Calculated properties

Bi2Sb4As3Se3 in P-1
functional: BEEF-vdW
remark: doubtful: it includes the strain energy of another functional's geometry
alloy formation enthalpy from the R-3m parent compounds Bi2AsSe and Sb2AsSe: 2.465 meV/atom